Computed values

According to r2SCAN+rVV10, Na2[B(OH)4]Cl (P4/nmm) has a computed electronic band gap of 5.52 eV. According to HSE06 hybrid DFT, disodium metasilicate (Na₂SiO₃) (Cmc2₁) has a net spin moment of 0.00 μB/atom.